Cu3Ti-type Cu₃Sn, (100)-oriented surface, 4.3 Å thick film | r2SCAN | density of states within about 0.2 eV of the Fermi level: 0.495 states/eV per atom
hexagonal cadmium selenide, (101̄0)-oriented surface, 11.2 Å thick film | PBEsol | electron affinity: 4.54 eV; vs experiment: CdSe (wurtzite, P63mc): electron affinity 4.95 eV (300 K)
InGaN2 (Cm), (010) surface, 6.7 Å film | PBEsol | surface energy: 1.50 J/m2
boron phosphide (P6̄m2, No. 187), sheet, 1-layer | rev-vdW-DF2 | ionization energy: 5.24 eV